{"formula": "gas-phase oxygen transfer Rh(C2H4)2(acac) + N2O → RhO(C2H4)2(acac) + N2", "case": "acac: acetylacetonate", "xc": "PBE0-D3(BJ)//ωB97X-D3(BJ)", "remark": "the same calculation in ωB97M-V missed its lab check on transition metals' reaction enthalpies", "reaction enthalpy at 298 K [kJ/mol]": -0.9}
{"formula": "CdMg3Te4", "sg": "P-43m, No. 215", "case": "Cr_Mg, atomically ordered alloy, each species in equilibrium with its pure elemental phase", "xc": "r2SCAN+rVV10 with HSE06 band edges", "remark": "not checked against measurements", "formation energy with Fermi level in mid gap [eV]": 2.21, "most stable charge with Fermi level in mid gap [e]": 0.00}
{"formula": "w-aluminium nitride", "case": "Re_Al, charge +2, spin 1, about C3v symmetry, nucleus: Al with 4 N at 1.85 to 1.97 Å, 3.05 Å from the atom with the most spin, mean of 3 alike", "xc": "PBEsol on HSE06 geometries", "quadrupole coupling eQVzz/h of ²⁷Al [MHz]": 10.1, "net spin on the atom (in its Voronoi cell) [electrons]": 0.014}
{"formula": "short-circuited Ru(0001)/HfO2(111)/Ru(0001) capacitor with a polar Pca2_1 film", "case": "6 cation planes thick, hcp Ru strained to fit the film, abrupt single-domain model, polarization counted from cubic fluorite, with 1/2 F added for each outermost cation at its top interface", "xc": "RPBE on r2SCAN+rVV10 geometries", "remark": "not checked against measurements; such voltages were far off in lab checks, mostly with the wrong sign", "built-in voltage (top electron barrier minus bottom, at zero displacement field) [V]": 0.17}
{"formula": "AlIn3As4", "sg": "P-43m, No. 215", "case": "Pt_In, ordered phase of the alloy", "xc": "DD-RSH-CAM", "distance from the Pt atom to its nearest neighbour, As (charge +1) [Å]": 2.42, "displacement of the Pt atom from the lattice site (charge +1) [Å]": 0.10, "distance from the Pt atom to its nearest neighbour, As (charge 0) [Å]": 2.42, "displacement of the Pt atom from the lattice site (charge 0) [Å]": 0.23, "distance from the Pt atom to its nearest neighbour, As (charge -1) [Å]": 2.45, "displacement of the Pt atom from the lattice site (charge -1) [Å]": 0.01}
{"formula": "GaN (wurtzite), Be content 25% and Si content 25% of cation sites", "case": "unstressed, one Ga24Be12Si12N48 SQS, +P to −P along the lowest unconstrained path located, 48 f.u. switched", "xc": "r2SCAN+rVV10", "remark": "not checked against measurements", "switching barrier [meV per formula unit]": 96.1}
{"formula": "Pt (platinum)", "sg": "Fm-3m, No. 225", "case": "free-standing (111) slab, 1.13 nm thick,, slab of 5 atomic layers, ordered O adlayer (7.5 atoms/nm²) on the top surface, 300 K, transport along [10-1]", "xc": "PBEsol + non-self-consistent spin-orbit coupling", "remark": "not checked against measurements", "ballistic conductance per width [G₀/nm]": 14.4, "ballistic conductance per cross-sectional area [×10¹⁵ S/m²]": 0.984, "ratio to the bulk's ballistic conductance per area": 0.558, "ratio to the bulk's conductivity (at the same constant relaxation time)": 0.349, "ratio to the clean film's ballistic conductance (along the same crystal direction)": 0.627}
{"formula": "HF-induced splitting of Sc(OH)2(H2O)-NHSc(OH)2(H2O) (ScN model cluster) at its Sc–N bond under aqueous conditions", "case": "3 additional explicit water molecules, 1 M etchant, pathway in which the metal first binds the incoming group", "xc": "r2SCAN-D4/SMD//B3LYP-D4", "remark": "this method missed its lab check; the metal has fewer neighbors than in many solids, so may react far more easily than its film; the metal may hold too few waters; ωB97M-V's barriers on metals are below measured ones; forms with a further bridge, which can be much lower, were left out", "Gibbs energy barrier at 25 °C (largest rise from the reactants or any minimum reached first) [kJ/mol]": 39.7, "log10 of the Eyring rate per bond in s⁻¹ (25 °C, 1 mol/L of etchant)": 5.8}
{"formula": "gas-phase formation of Pt(OOH)F5 and HF from PtF6 and H2O2 by protonolysis", "xc": "transition-state theory with Eckart tunneling on CCSD(T)//ωB97X-D3(BJ)", "remark": "the same calculation in ωB97M-V missed its lab check on rates; in ωB97M-V at 300 °C it's limited by collisions, so only an upper bound; overstated, as the saddle lies below the reactants; strong spin-orbit coupling is left out; its basis overbinds saddles with such heavy atoms, so the barrier is probably too low", "log10 of the rate constant in cm³ molecule⁻¹ s⁻¹ (100 °C, high-pressure limit)": -9.4, "log10 of the rate constant in cm³ molecule⁻¹ s⁻¹ (200 °C, high-pressure limit)": -9.3, "log10 of the rate constant in cm³ molecule⁻¹ s⁻¹ (300 °C, high-pressure limit)": -9.3, "log10 of the rate constant in cm³ molecule⁻¹ s⁻¹ (400 °C, high-pressure limit)": -9.3}
{"formula": "zinc-blende gallium monophosphide", "sg": "F-43m, No. 216", "case": "Zr_Ga, spin magnetic moments of 1 and 2 μB in charge states 0 and -1, respectively", "xc": "r2SCAN + one-dimensional multiphonon theory with HSE06 coupling", "remark": "other routes probably dominate; such values missed their lab check badly, and real capture can be far faster", "direct multiphonon capture cross-section at 300 K (electron capture at charge 0) [cm²]": 1.9e-16}
{"formula": "MgO (magnesium monoxide)", "sg": "Fm-3m, No. 225", "case": "Tc_Mg, charge +3, spin 1, about D4h symmetry, nucleus: O with 1 Tc at 2.01 Å and 5 Mg at 2.16 to 2.28 Å, 2.01 Å from the atom with the most spin, mean of 2 alike", "xc": "DD-PBE0 on HSE06 geometries", "isotropic ¹⁷O hyperfine coupling a [MHz]": -3.76, "axial ¹⁷O hyperfine coupling b (A∥ = a + 2b) [MHz]": 4.74, "quadrupole coupling eQVzz/h of ¹⁷O [MHz]": -3.56, "net spin on the atom (in its Voronoi cell) [electrons]": 0.100}
{"formula": "surface dissociation step RuH2(PF3)2* + * → RuH(PF3)2* + H* on Al/Ru-terminated RuAl(110)", "xc": "harmonic transition-state theory on optB88-vdW//rev-vdW-DF2", "remark": "the same calculation in rev-vdW-DF2 missed its lab check on barriers; a bond is so stretched that an adsorbate may be little more than its pieces; a ligand is bound by another atom than usual", "log10 of the forward rate constant in s⁻¹ (200 °C)": 9.1, "log10 of the forward rate constant in s⁻¹ (300 °C)": 9.7, "log10 of the forward rate constant in s⁻¹ (400 °C)": 10.2}